Computed values

At the one-shot HSE06 on r²SCAN+rVV10 orbitals and geometries level, a free-standing (011) slab of polar orthorhombic (Pca21) HfO2 with 8 cation layers (c-axis polarization, 37 Å² cell, 2 H2O added to each surface, 1 H⁺ relocated from the positively poled to the negatively poled surface) (remark: not checked against measurements) shows a surface energy (mean of both faces, relative to the crystal and free H2O at 0 K) of 0.27 J/m², an energy above the monoclinic bulk (space group P21/c), with H2O referenced to the free molecule at 0 K of 151.4 meV per cation and an energy of the parent bulk crystal relative to the bulk monoclinic (P21/c) phase of 71.9 meV per cation.

At the r²SCAN+rVV10 level, the reaction NMe2* + H* → HNMe2 (ligand's removal by adsorbed hydrogen; following HNMe2 → NMe2* + H*) on Rh(111) clean surface (0.99 nm² supercell) (remark: not checked against measurements; a higher saddle may lie on the way; r2SCAN+rVV10's magnetism here may be an artefact) shows an activation energy Ea of 1.25 eV, a barrier for the back reaction of the adsorbed products of 1.31 eV and an energetic span of the reaction path, desorption included (largest rise from any state to a later one) of 1.59 eV.